formula, space group, system, functional, remark, result
4H-SiC, P63mc, "Al on Si's site next to interstitial O, in its lowest form at each charge", hybrid DFT (HSE06), not checked against measurements, "Fermi level above E_V at which the stable charge state changes between 0 and -1, for a hydrostatic volume change of -1.5% 1.376 eV; Fermi level above E_V at which the stable charge state changes between 0 and -1, for a hydrostatic volume change of +1.5% 1.342 eV; CTL (0/-1) referenced to the valence band edge, -2% in-plane biaxial strain on (001) 1.706 eV; CTL (0/-1) referenced to the valence band edge, +2% in-plane biaxial strain on (001) 0.952 eV; Fermi level above E_V at which the stable charge state changes between 0 and -1, for the lowest-energy defect orientation at -1% strain under uniaxial stress along [100] 1.272 eV; Fermi level above E_V at which the stable charge state changes between 0 and -1, for the lowest-energy defect orientation at +1% strain under uniaxial stress along [100] 1.211 eV"
monoclinic HfO2, P21/c, "S on O's site next to Ta on Hf's site, in its lowest form at each charge", hybrid DFT (HSE06), the supercell may bias an open shell's anisotropy; not checked against measurements, "Fermi level above E_V at which the stable charge state changes between 0 and -1, for a hydrostatic volume change of -1.5% 4.936 eV; Fermi level above E_V at which the stable charge state changes between 0 and -1, for a hydrostatic volume change of +1.5% 4.858 eV; CTL (0/-1) referenced to the valence band edge, -2% in-plane biaxial strain on (001) 5.000 eV; CTL (0/-1) referenced to the valence band edge, +2% in-plane biaxial strain on (001) 4.803 eV; ε(0/-1) − E_VBM under [100] uniaxial stress at -1% strain 4.937 eV; ε(0/-1) − E_VBM under [100] uniaxial stress at +1% strain 4.838 eV"
alpha-quartz silica, -, "N–Zr complex (NO–ZrSi), in its lowest form at each charge", hybrid DFT (HSE06), the pair may not be bound; the supercell may bias an open shell's anisotropy; depends on the cell's size; not checked against measurements, "Fermi level above E_V at which the stable charge state changes between +1 and 0, for a hydrostatic volume change of -1.5% 1.765 eV; Fermi level above E_V at which the stable charge state changes between +1 and 0, for a hydrostatic volume change of +1.5% 1.640 eV; CTL (+1/0) referenced to the valence band edge, -2% in-plane biaxial strain on (001) 1.711 eV; CTL (+1/0) referenced to the valence band edge, +2% in-plane biaxial strain on (001) 1.632 eV; Fermi level above E_V at which the stable charge state changes between +1 and 0, for the lowest-energy defect orientation at -1% strain under uniaxial stress along [100] 1.734 eV; Fermi level above E_V at which the stable charge state changes between +1 and 0, for the lowest-energy defect orientation at +1% strain under uniaxial stress along [100] 1.724 eV"
alpha-Al2O3, R-3c, "Mg on Al's site next to Si on Al's site, in its lowest form at each charge", hybrid DFT (HSE06), the pair may not be bound; its two charges lie on unlike sites or axes; not checked against measurements, "Fermi level above E_V at which the stable charge state changes between 0 and -2, for a hydrostatic volume change of -1.5% 7.540 eV; Fermi level above E_V at which the stable charge state changes between 0 and -2, for a hydrostatic volume change of +1.5% 7.226 eV; CTL (0/-2) referenced to the valence band edge, -2% in-plane biaxial strain on (001) 7.702 eV; CTL (0/-2) referenced to the valence band edge, +2% in-plane biaxial strain on (001) 6.825 eV; Fermi level above E_V at which the stable charge state changes between 0 and -2, for the lowest-energy defect orientation at -1% strain under uniaxial stress along [100] 7.433 eV; Fermi level above E_V at which the stable charge state changes between 0 and -2, for the lowest-energy defect orientation at +1% strain under uniaxial stress along [100] 7.277 eV"
c-indium oxide, -, "N–Ti complex (NO–TiIn), in its lowest form at each charge", hybrid DFT (HSE06), the supercell may bias an open shell's anisotropy; not checked against measurements, "Fermi level above E_V at which the stable charge state changes between +3 and +2, for a hydrostatic volume change of -1.5% 0.976 eV; Fermi level above E_V at which the stable charge state changes between +3 and +2, for a hydrostatic volume change of +1.5% 1.179 eV; charge transition level ε(+3/+2) relative to the VBM at -2% biaxial strain in the (001) plane, most favorable defect orientation 0.950 eV; charge transition level ε(+3/+2) relative to the VBM at +2% biaxial strain in the (001) plane, most favorable defect orientation 1.201 eV; Fermi level above E_V at which the stable charge state changes between +3 and +2, for the lowest-energy defect orientation at -1% strain under uniaxial stress along [110] 1.046 eV; Fermi level above E_V at which the stable charge state changes between +3 and +2, for the lowest-energy defect orientation at +1% strain under uniaxial stress along [110] 1.089 eV"
rutile germanium dioxide, "P4_2/mnm, #136", "Cr substitutional on Ge (CrGe), in its lowest form at each charge", hybrid DFT (HSE06), the supercell may bias an open shell's anisotropy; not checked against measurements, "Fermi level above E_V at which the stable charge state changes between +1 and 0, for a hydrostatic volume change of -1.5% 0.223 eV; Fermi level above E_V at which the stable charge state changes between +1 and 0, for a hydrostatic volume change of +1.5% 0.208 eV; CTL (+1/0) referenced to the valence band edge, -2% in-plane biaxial strain on (001) 0.221 eV; CTL (+1/0) referenced to the valence band edge, +2% in-plane biaxial strain on (001) 0.277 eV; ε(+1/0) − E_VBM under [100] uniaxial stress at -1% strain 0.217 eV; ε(+1/0) − E_VBM under [100] uniaxial stress at +1% strain 0.224 eV"
beta-gallium oxide, -, "Be–Cl complex (BeGa–ClO), in its lowest form at each charge", hybrid DFT (HSE06), the supercell may bias an open shell's anisotropy; not checked against measurements, "Fermi level above E_V at which the stable charge state changes between +1 and 0, for a hydrostatic volume change of -1.5% 0.537 eV; Fermi level above E_V at which the stable charge state changes between +1 and 0, for a hydrostatic volume change of +1.5% 0.619 eV; CTL (+1/0) referenced to the valence band edge, +2% in-plane biaxial strain on (001) 0.679 eV; ε(+1/0) − E_VBM under [100] uniaxial stress at -1% strain 0.530 eV; ε(+1/0) − E_VBM under [100] uniaxial stress at +1% strain 0.625 eV"
C, Fd-3m, "Al on C's site next to Si on C's site, in its lowest form at each charge", hybrid DFT (HSE06), the pair may not be bound, "Fermi level above E_V at which the stable charge state changes between 0 and -1, for a hydrostatic volume change of -1.5% 3.194 eV; Fermi level above E_V at which the stable charge state changes between 0 and -1, for a hydrostatic volume change of +1.5% 3.045 eV; charge transition level ε(0/-1) relative to the VBM at -2% biaxial strain in the (001) plane, most favorable defect orientation 3.171 eV; charge transition level ε(0/-1) relative to the VBM at +2% biaxial strain in the (001) plane, most favorable defect orientation 2.717 eV; Fermi level above E_V at which the stable charge state changes between 0 and -1, for the lowest-energy defect orientation at -1% strain under uniaxial stress along [110] 3.195 eV; Fermi level above E_V at which the stable charge state changes between 0 and -1, for the lowest-energy defect orientation at +1% strain under uniaxial stress along [110] 3.091 eV"